First-principles data

[PBEsol] O8Si2SnTi (space group Pmmm): lowest optical phonon at the zone centre (negative if imaginary) = 17.24 cm⁻¹, mean electronic relative permittivity = 4.810, long-wavelength refractive index (mean over directions) = 2.193
[PBE] ordered Ga0.75Al0.25N (space group Cmmm): lowest optical phonon at the zone centre (negative if imaginary) = 146.9 cm⁻¹